formula	symmetry	method	bulk modulus [GPa]
beta-CeIr2Si2	-	r2SCAN	178
RbLi2YF6	Pmma	r2SCAN	44
Cs2Ba(CO3)2	R-3m	r2SCAN+rVV10	35
2H-AuAlO2	P63/mmc	r2SCAN+rVV10	201
copper(II) telluride	P42/mnm	r2SCAN+rVV10	66
AgNiCl3	R3c	r2SCAN	57
CsAgPtTe2	P2/m	r2SCAN	25
LaSnF7	Pmmn	r2SCAN+rVV10	43